First-principles data

r²SCAN run on Ti5Si3 (No. 193), C(i) migration, at the highest-energy transition state for diffusion along [001], C coordinated by 3 Ti finished: shortest C-Ti distance = 1.96 Å, distance of C from the nearest ideal Ti site = 1.86 Å, length of C's hop = 2.56 Å